{"compound": "monoclinic RbKAuP", "space_group": "P2₁/m", "method": "LDA", "me* [m_0]": 0.24}
{"compound": "rhombohedral GaAl₄P₅", "space_group": "R3m", "method": "GAM", "me* [m_0]": 0.39}
{"compound": "rhombohedral HgGeCl₆", "space_group": "R3̄", "method": "optB88-vdW", "me* [m_0]": 0.33}
{"compound": "monoclinic In₂Al₄Se₃S₃", "space_group": "Cm", "method": "HSE06+D3(BJ)", "me* [m_0]": 0.48}
{"compound": "Na2TeI6", "space_group": "P-31m", "method": "optB88-vdW", "remark": "doubtful", "me* [m_0]": 0.59}
{"compound": "monoclinic Cu₂AlGaI₈", "space_group": "C2", "method": "LDA", "me* [m_0]": 0.61}
{"compound": "rhombohedral Ba₃GeS₂O₃", "space_group": "R3m", "method": "r²SCAN+D3(BJ)", "me* [m_0]": 0.46}
{"compound": "orthorhombic BaSr₃H₄P₄", "space_group": "Imm2", "method": "PBEsol", "me* [m_0]": 0.57}
{"compound": "hexagonal CsY₂TlSe₄", "space_group": "P6̄m2", "method": "TPSS", "me* [m_0]": 0.67}
{"compound": "AlGaV2O8", "space_group": "C2/m", "method": "r²SCAN+D3(BJ)-ATM", "remark": "doubtful", "me* [m_0]": 5.26}
{"compound": "monoclinic HfZrN₂Se", "space_group": "C2/m", "method": "r²SCAN+D3(BJ)+SOC", "me* [m_0]": 0.42}
{"compound": "TiSnS4", "space_group": "P2221", "method": "LDA", "me* [m_0]": 0.71}
{"compound": "beta-BaHfP₂O₈", "method": "PBEsol", "me* [m_0]": 0.69}
{"compound": "monoclinic MgCdZn₂Se₃S", "space_group": "Cm", "method": "PBEsol", "me* [m_0]": 0.13}
{"compound": "hexagonal CsNaTe", "space_group": "P6̄m2", "method": "PBEsol", "me* [m_0]": 0.23}
{"compound": "triclinic Pt₂IBr₃", "space_group": "P1", "method": "r²SCAN+SOC", "me* [m_0]": 1.30}
{"compound": "trigonal Ca₃SeTe₂", "space_group": "P3̄m1", "method": "PBEsol+D3(BJ)", "me* [m_0]": 0.37}
{"compound": "tetragonal AgGa₅S₄Se₄", "space_group": "P4̄2m", "method": "BLYP", "remark": "doubtful: the gap is so narrow that the bands may be inverted", "me* [m_0]": 0.17}
{"compound": "tetragonal CsLiSe", "space_group": "P4/nmm", "method": "LDA", "remark": "doubtful", "me* [m_0]": 0.57}
{"compound": "SrCaHgF6", "space_group": "Imm2", "method": "r2SCAN", "me* [m_0]": 0.71}
{"compound": "rhombohedral CdZn₄Te₅", "space_group": "R3m", "method": "LDA", "me* [m_0]": 0.08}
{"compound": "trigonal Zn₈SeTe₇", "space_group": "P3m1", "method": "r2SCAN", "me* [m_0]": 0.18}
{"compound": "monoclinic Ba₂BiSbO₂Te₃", "space_group": "Cm", "method": "LDA", "me* [m_0]": 0.24}
{"compound": "rhombohedral GaAsO₃", "space_group": "R3m", "method": "SCAN", "me* [m_0]": 0.37}
{"compound": "Cd2Be3S2Te3", "space_group": "R3m", "method": "r²SCAN+rVV10", "me* [m_0]": 0.24}
{"compound": "orthorhombic KCuS", "space_group": "Cmcm", "method": "r2SCAN", "me* [m_0]": 0.50}
{"compound": "CsRbS", "space_group": "P63/mmc", "method": "PBEsol", "me* [m_0]": 0.27}
{"compound": "Pb7S2Se2Te3", "space_group": "C2/m", "method": "PBEsol", "remark": "doubtful: the gap is so narrow that the bands may be inverted", "me* [m_0]": 0.12}
{"compound": "orthorhombic ScPb₂NbO₆", "space_group": "Amm2", "method": "PBEsol", "remark": "doubtful", "me* [m_0]": 1.01}
{"compound": "rhombohedral Pb₃CdSTe₃", "space_group": "R3m", "method": "PBEsol", "me* [m_0]": 0.15}
{"compound": "orthorhombic Ag₄Au₂TaNbSe₄S₄", "space_group": "Pmm2", "method": "PBEsol", "me* [m_0]": 0.35}
{"compound": "hexagonal RbCdP", "space_group": "P6̄m2", "method": "v2-sregTM", "remark": "doubtful: the gap is so narrow that the bands may be inverted", "me* [m_0]": 0.06}